We ran r2SCAN with HSE06's shift on amorphous Sb34Ge18Se25Te23 (remark: a learned potential made the glass; this method failed a lab check: Tauc gap, between like materials) and found that its calculated E_g (Tauc) is 0.604 eV.

When a-Ta₀.₅₈Ge₀.₃Zr₀.₁₂O₂.₂₉ is calculated with r2SCAN with HSE06's shift (remark: a learned potential made the glass), the calculated E_g (Tauc) is 4.781 eV and the index of refraction at 633 nm is 1.971.

We ran r2SCAN with HSE06's shift on a-As₀.₁₃Sb₀.₂₈Te₀.₅₉ (remark: a learned potential made the glass; this method failed a lab check: Tauc gap, between like materials) and found that its calculated E_g (Tauc) is 0.732 eV.

When a-Ge₀.₅Te₀.₃₅Se₀.₁₅ is calculated with r2SCAN with HSE06's shift (remark: a learned potential made the glass; this method failed a lab check: Tauc gap, between like materials), the calculated E_g (Tauc) is 0.517 eV.

When a-Ge₀.₂₄Se₀.₆₅S₀.₁₁ is calculated with r2SCAN with HSE06's shift (remark: a learned potential made the glass; this method failed a lab check: Tauc gap, between like materials), the calculated E_g (Tauc) is 1.813 eV.

We ran r2SCAN with HSE06's shift on a-Al₀.₈₉Nb₀.₁₁O₁.₆₁ (remark: a learned potential made the glass) and found that its calculated E_g (Tauc) is 4.462 eV and its index of refraction at 633 nm is 1.773.

We ran r2SCAN with HSE06's shift on a-Al₀.₄₉Ta₀.₃Hf₀.₂₁O₁.₉₀₅ (remark: a learned potential made the glass) and found that its calculated E_g (Tauc) is 4.934 eV and its index of refraction at 633 nm is 1.917.

When a-AlHfOxNy (Al:Hf = 55:45, O:N = 80:20) is calculated with r2SCAN with HSE06's shift (remark: a learned potential made the glass), the calculated E_g (Tauc) is 4.440 eV and the index of refraction at 633 nm is 2.014.